First-principles data

With r²SCAN+rVV10//rev-vdW-DF2, we obtain for the reaction AlF* + H* → Al* + HF* on Pt(111) (remark: this method puts whole depositions too far uphill) a reaction energy E_rxn, non-interacting separate adsorbates of 2.60 eV.